When Ti3Pt2Al intermetallic (P4/mmm) is calculated with PBEsol (remark: without LO-TO splitting), the highest Γ-point phonon frequency is 324 1/cm.
When ZnIn3AsTe4 (P1) is calculated with r2SCAN+D4 (remark: doubtful), the average high-frequency dielectric constant is 9.325 and the isotropically averaged refractive index n(λ → ∞) is 3.054.
We ran PBEsol on CaMnSi2O6 (R-3) (-3% uniaxial strain along [11-20]) (remark: without LO-TO splitting) and found that its highest Γ-point phonon frequency is 1046 1/cm.
We ran HSE06 on K3ScCl6 (R-3) (+2.4% uniaxial strain along [0001]) and found that its atomic volume is 31.6 A^3/atom.
When MoCu2 intermetallic (P4/mmm) is calculated with r2SCAN+SOC, the formation energy is 0.84 eV per atom.
When MnZnP2O7 (C2) is calculated with PBEsol, the ΘD (elastic) is 496.5 K.
We ran optPBE-vdW on Na2HPS4 (Cm) and found that its formation energy is -0.75 eV per atom.
We ran MACE-MPA-0 (machine-learned potential) on Zr4CdGa intermetallic (I422) (+1% uniaxial strain parallel to [110]) and found that its atomic volume is 21.9 A^3/atom.
We ran r2SCAN+rVV10 on the lead tin bromide Pb2SnBr6 (R-3m) (2 GPa) and found that its (V − V0)/V0 is -8.317 %.
We ran SevenNet-l3i5 (machine-learned potential) on Sn4SiGe5 (Imm2) and found that its bulk elastic modulus is 58 GPa.
We ran MACE-MPA-0 (machine-learned potential) on the ruthenium titanium molybdenum silicide Ru2TiMoSi4 (Pm) (remark: without LO-TO splitting) and found that its highest Γ-point phonon frequency is 390 1/cm.
When SnGeSi6 (Pm) (strained +0.75% in shear between [100] and [001]) is calculated with r2SCAN, the wavenumber of the lowest-lying optical phonon at the Brillouin zone centre (negative if imaginary) is 54.36 1/cm.
We ran HSE06 on Ti3Co intermetallic (P6_3/mmc) and found that its calculated band gap is 0.00 eV. In experiments on Ti3Co (phase not stated), the band gap is 0 eV (a metal, no gap).
When Rb4Pd2SeS3 (Cm) is calculated with HSE06, the Hill-averaged shear modulus GH is 16.01 GPa, the VRH Young's modulus is 41.25 GPa, the highest Gamma-point phonon wavenumber of the calculated cell is 318.3 1/cm, the E_mix (ref. Rb2PdS2 and Rb2PdSe2, both Immm) is 4.193 meV per atom, the Poisson's ratio (Voigt–Reuss–Hill average) is 0.288 and the longitudinal sound velocity vl (polycrystalline) is 3.490 km/s.
When LaPtGa2Al intermetallic (Imm2) is calculated with SevenNet-l3i5 (machine-learned potential), the Hill-averaged shear modulus GH is 18.76 GPa, the VRH Young's modulus is 52.56 GPa, the Poisson's ratio (Voigt–Reuss–Hill average) is 0.401, the longitudinal sound velocity vl (polycrystalline) is 3.728 km/s, the polycrystalline transverse sound velocity is 1.517 km/s and the ΘD (elastic) is 187.2 K.
When the yttrium scandium indium nitride YScIn2N4 (Cm) is calculated with PET-OMAD-S (machine-learned potential) (remark: without LO-TO splitting), the highest Γ-point phonon frequency is 571 1/cm.
We ran HSE06 on Ti2PtLiIn2 intermetallic (P-6m2) and found that its mean density of states in a window of roughly ±0.2 eV centred on EF is 0.563 states/eV per atom, its Hill-averaged shear modulus GH is 37.25 GPa, its VRH Young's modulus is 101.0 GPa, its elastic constant C11 is 189.2 GPa, its elastic constant C12 is 117.0 GPa and its elastic constant C13 is 60.22 GPa.
When L21 MnRh2Al is calculated with r2SCAN, the magnetic moment is 1.08 μB/atom.
We ran r2SCAN on the yttrium cobalt silicide YCoSi2 (Cmcm) (with the lattice vectors of LaCoSi2) and found that its mean density of states in a window of roughly ±0.2 eV centred on EF is 0.430 states/eV per atom, its degree of spin polarisation around EF is 10.45 % and its largest atomic spin magnetic moment is 0.824 μ_B.
When W2CSi (Pmn2_1) is calculated with BLYP (remark: doubtful: it includes the strain energy of another functional's geometry), the formation energy is 0.17 eV per atom.
We ran rVV10 on Ge3S2SeTe3 (R3) and found that its formation energy is -0.10 eV per atom.
When Gd2S3-type Sc2O3 is calculated with HSE06, the calculated minimum direct band gap is 4.040 eV. As measured, Sc2O3 (Ia-3) has a band gap of 6.0 eV (approximate).
When the titanium zirconium vanadium germanide Ti4ZrV3Ge4 (I-42m) is calculated with PBEsol, the polycrystalline transverse sound velocity is 2.682 km/s and the ΘD (elastic) is 360.8 K.
We ran HISS on the magnesium niobium oxide Mg3Nb2O8 (C2/m) (-3% uniaxial strain parallel to [001]) and found that its calculated minimum direct band gap is 7.036 eV, its E_strained − E_unstrained is 5.212 meV per atom and its uniaxial stress σ (positive in tension) is -4.724 GPa.